- monoclinic hafnium oxide (P21/c), complex of a zirconium dopant on a hafnium site and a carbon dopant on an oxygen site, +1 charge state, spin-1/2, at the O site with 3 Hf neighbors at an average distance of 2.08 Å, near-C1 symmetry: r²SCAN on HSE06 geometries total spin population on the C atoms 0.71 electrons, total spin population on the Hf atoms 0.04 electrons, total spin population on the O atoms 0.22 electrons, total spin population on the Zr atoms 0.02 electrons
- β-Ga2O3 (C2/m), C on O's site next to Ca on Ga's site, charge 0, spin 1/2, on the O site with 3 Ga at a mean 1.91 Å and the Ga site with 6 O at a mean 2.00 Å, about C1 symmetry: PBEsol on HSE06 geometries total spin population on the C atoms 0.66 electrons, total spin population on the Ca atoms 0.04 electrons, total spin population on the Ga atoms 0.05 electrons, total spin population on the O atoms 0.25 electrons